DFT results

When orthorhombic Zn3CdSSe2Te (space group Ima2) is calculated with PBEsol, the CBM effective mass is 0.09 mₑ.

We ran r2SCAN on Ag2Zn2AlGaSe6 (space group P1) and found that its CBM effective mass is 0.13 mₑ.